Calculated properties

a collision-limit estimate on CCSD(T)//PBE0-D3(BJ) gives the gas-phase reaction GeCl3(OEt) → GeCl2(OEt) + Cl (remark: not checked against measurements) a log₁₀ of the upper-bound high-pressure-limit rate coefficient in s⁻¹ at 200 °C of -24.7, a log₁₀ of the upper-bound high-pressure-limit rate coefficient in s⁻¹ at 300 °C of -17.3 and a log₁₀ of the upper-bound high-pressure-limit rate coefficient in s⁻¹ at 400 °C of -12.2. binary-encounter-Bethe (BEB) theory on Hartree-Fock orbitals with an ωB97M-V threshold gives gaseous Al(SiH3) (name: (silyl)aluminium) (remark: not checked against measurements) a total electron-impact ionization cross section at the peak of 9.29 Å² and an electron energy E_max at peak ionization cross section of 48 eV. ωB97M-V/SMD//B3LYP-D4 with no outer waters and a literature proton hydration energy gives [GeF3(OH)2]⁻ + H2O = [GeF3(OH)3]²⁻ + H⁺ (aqueous) (remark: this method missed its lab check; the method's mean absolute error on like measurements is 4.1 log units) an acid dissociation constant (pKa) at 25 °C of 11.5 and a standard reaction Gibbs energy at 25 °C of 65.8 kJ mol⁻¹. HISS gives the O-site N dopant in amorphous InGaZnO (In/Ga/Zn = 1/1/4) (O site originally coordinated by two Ga at 1.85 and 1.85 Å and one Zn at 1.92 Å) (remark: a learned potential made the glass; not checked against measurements, and a related check on crystals missed; one site in one model) a (+/-) defect level below the bottom of the conduction band of 1.25 eV and a (+/-) defect level above the top of the valence band of 2.03 eV.